{"formula": "C12H14Cl2N4Pd2", "sg": "P21/c", "xc": "r²SCAN+rVV10", "valence-band hole effective mass at an angle of 5° to the reciprocal axis a* [m₀]": 2.6, "mh at 5° to [001] [m₀]": 10}
{"formula": "Zr6CoPd", "sg": "No. 139", "xc": "r²SCAN + SOC", "orbital moment of Co for c-axis magnetisation [μ_B]": 0.055, "orbital moment of Pd for c-axis magnetisation [μ_B]": -0.003, "mL(Co) with spins along the a direction [μ_B]": 0.058, "mL(Pd) with spins along the a direction [μ_B]": 0.008}
{"formula": "AlVO4", "sg": "C2221", "xc": "r²SCAN + SOC", "valence-band spin-splitting energy [meV]": 0.00, "spin-orbit-induced spin splitting in the conduction band [meV]": 0.00}
{"formula": "Ca4PdAg3", "sg": "No. 25", "xc": "DFT (r2SCAN)", "electric field gradient (EFG) Vzz at palladium nuclei [×10²¹ V/m²]": -4.40, "Pd-site field-gradient asymmetry parameter": 0.49, "magnitude of CQ(Pd) [MHz]": 70.2, "highest-frequency Pd NQR line [MHz]": 20.2}
{"formula": "AuIrS2", "sg": "No. 194", "xc": "DFT (r2SCAN)", "formation energy per atom [eV atom⁻¹]": -0.43}
{"formula": "Ti2PS", "sg": "No. 160", "xc": "DFT (r2SCAN)", "mean atomic volume [Å³/atom]": 15.4}
{"formula": "YAg2BiS4", "sg": "No. 10", "xc": "r²SCAN shifted to the HSE06 gap", "index of refraction at 589 nm approximately perpendicular to the bc-plane": 3.40, "refractive index nb at 589 nm": 3.70, "n at 589 nm along the indicatrix axis 8° from the crystallographic c axis": 3.75}
{"formula": "NaLaEuH6", "sg": "P3", "xc": "hybrid DFT (HSE06)", "computed Eg [eV]": 1.78}